formula, system, functional, remark, magnetic moment at the Ru solute site [μB]
Ru at the grain boundary of a Σ7 (321)[-111] symmetric tilt bicrystal of fcc Cu, "solute in place of Cu, solute density per area 1.05 nm⁻²", DFT-r2SCAN, the functionals differ on the solute's moment, 0.67